Computed values

With PBEsol, we obtain for W migration by the vacancy mechanism in MnP-type NiSi [Pnma] (path: the lowest for long-range travel along one line, on Ni's site, paired with a vacancy of Ni) (remark: a rival form or path lies close; not checked against measurements) a lowest eigenvalue of the saddle-point elastic dipole tensor relative to the orientation-averaged ground state (positive for lattice expansion) of -17.1 eV, a ΔP2 (ΔP1 ≤ ΔP2 ≤ ΔP3), principal values of the saddle-point elastic dipole minus the orientation-averaged ground-state dipole, positive = expansive of -3.5 eV and a largest principal value of the saddle-point elastic dipole tensor relative to the orientationally averaged ground-state dipole tensor (positive for lattice expansion) of 15.5 eV.